First-principles data

crystal, space group, case, theory, surface formation energy [J m-2]
Sr3P4, Fdd2, "(010) slab, 12.9 Å film", r2SCAN, 0.60
C11b MoSi2, -, "(001) slab, 3.9 Å film", PET-MAD-S 1.6 (machine-learned potential), 2.08